harmonic transition-state theory on optB88-vdW//rev-vdW-DF2 run on (CH3)3CNH2* → (CH3)3CNH* + H* on Cp-precovered Mo(110) (2.3 Cp/nm²), in-plane cell area 1.75 nm² (remark: the same calculation in rev-vdW-DF2 missed its lab check on clean surfaces' barriers; any barrier to entering the layer is left out; may be too fast, as any rise to the separated fragments isn't counted) finished: log10 of the reaction probability per collision from the gas (300 °C, if the layer doesn't block it) = -0.4
harmonic transition-state theory on RPBE//rev-vdW-DF2 run on (CH3)2NNH2* → CH3N(CH2)NH2* + H* on Rh(111) precovered with 3.0 PF3/nm², in-plane cell area 1.01 nm² (remark: the barrier may be too high, as the path starts above the reactants' lowest state; the layer rearranges into a higher form than its reference, and a lower one may exist; any barrier to entering the layer is left out; may be too fast, as any rise to the separated fragments isn't counted) finished: log10 of the reaction probability per collision from the gas (300 °C, if the layer doesn't block it) = -13.0
harmonic transition-state theory on RPBE//rev-vdW-DF2 run on SiH3N(CH3)2* → SiH2N(CH3)2* + H* on Co/Si-terminated CoSi(100) with 3.4 preadsorbed CO per nm², in-plane cell area 1.17 nm² (remark: may be too fast, as any rise to the separated fragments isn't counted) finished: log10 of the reaction probability per collision from the gas (300 °C, if the layer doesn't block it) = -0.1
harmonic transition-state theory on rev-vdW-DF2 run on CH3CH2OH* → CH3CH2O* + H* on Ru(0001) precovered with 4.9 C2H5/nm², in-plane cell area 1.02 nm² (remark: this method missed its lab check on clean surfaces' barriers; the layer has a lower arrangement that the search missed; the layer rearranges into a lower form than its reference; the search may have missed a lower arrangement of the layer; any barrier to entering the layer is left out) finished: log10 of the reaction probability per collision from the gas (300 °C, if the layer doesn't block it) = -1.7